r2SCAN+D4 predicts that BiSbTeSe2 (R-3m) has a ρ of 6.76 g/cm3 and a decomposition energy (negative if stable) of -2 meV atom⁻¹.
r²SCAN predicts that orthorhombic ThMnNi₄ (Cmmm) has a ρ of 9.99 g/cm3, a decomposition energy (negative if stable) of -16 meV atom⁻¹, a cohesive energy of 5.00 eV atom⁻¹ and a total DOS at the Fermi energy of 0.48 per eV per atom.
an independent-particle absorption spectrum (r2SCAN+rVV10, shifted to HSE06's gap) gives Bi2O2(SeO3) (Cc) (gap: HSE06, wavelength: 589, thickness: 500) a theoretical optical absorption edge minus bandgap of 0.13 eV, a polarization-dependent absorption edge shift of 0.09 eV, an α at λ = 589 nm of 0.00 per μm, a maximum theoretical power conversion efficiency (PCE) of a solar absorber layer 500 nm thick of 0.0 %, a refractive index n (λ = 589 nm) of 2.40 and a Δn at 589 nm of 0.044.
r2SCAN+rVV10 gives monoclinic RbAuCl₃ (P2₁/c) a volume of 28.5 Å³ per atom.